Within PBEsol ΔSCF on r2SCAN+rVV10 geometries, a surface F atom (bonded to Ga, and to Hf of the adsorbate; level with the adsorbate-free surface's top heavy atom) beside reacted HfCl4 (turned into Cl4FHf (with F from the slab, on F and Ga)) on GaN(10-10), with one F on each top Ga and one H on each top N (at a coverage of 1.01/nm²) (remark: its lab check passed, but had no case like this; other products may be lower) is found to have a core-level F 1s binding energy (from the vacuum level of the adsorbate-free surface, calibrated to one measured line) of 691.56 eV.

Within PBEsol ΔSCF on r2SCAN+rVV10 geometries, an F atom (bonded to Hf of the surface) of reacted HF (split into F (on Hf) and H (on O)) on F-terminated amorphous HfO2 (6.7 F nm⁻²) (at a coverage of 0.84/nm²) (remark: its lab check passed, but had no case like this; one small patch, and a learned potential made the glass; the surface is metastable, as it has a lower form; other products may be lower) is found to have a core-level F 1s binding energy (from the vacuum level of the adsorbate-free surface, calibrated to one measured line) of 689.43 eV.

A surface F atom (bonded to Al; 0.1 Å below the adsorbate-free surface's top heavy atom; one of 4 alike) beside intact adsorbed TiCl4 on AlN(0001) with 3/4 ML of F (1 ML = one per top-layer Al atom) (at a coverage of 1.00/nm²) was studied in r2SCAN ΔSCF on r2SCAN+rVV10 geometries (remark: its lab check passed, but had no case like this; the slab has an unscreened polarization field; the slab's own field lowers the top's lines by roughly 0.55 eV against the substrate's; a bond of the surface opens), where its core-level F 1s binding energy (from the vacuum level of the adsorbate-free surface, calibrated to one measured line) equals 690.01 eV.

Within r2SCAN ΔSCF on r2SCAN+rVV10 geometries, an F atom (bonded to 2 Zn of the surface) of reacted HF (split into F (on Zn) and H (on O)) on bare (10-10) facet of hexagonal wurtzite ZnO (at a coverage of 0.75/nm²) (remark: its lab check passed, but had no case like this; other products may be lower) is found to have a core-level F 1s binding energy (from the vacuum level of the adsorbate-free surface, calibrated to one measured line) of 688.88 eV.